- rubidium tetrafluoroaurate(III) (I4/mcm): DD-r2SCANH with spin-orbit coupling computed bandgap energy 8.34 eV
- VKCl3 (P-1): r2SCAN+rVV10 computed bandgap energy 2.64 eV
- HAsOBr2 (P-1): HSE computed bandgap energy 4.26 eV
- Cs2MgC2O6 (R-3m): DD-r2SCANH with spin-orbit coupling computed bandgap energy 8.30 eV
- CoNiO2 (R-3m): HSE computed bandgap energy 3.65 eV
- Al2MgSe4 (R-3m): HSE computed bandgap energy 2.08 eV
- Ba7O2H7Cl3 (R3m): HSE computed bandgap energy 1.05 eV
- CdTl2F4 (C2/m): r²SCAN computed bandgap energy 3.19 eV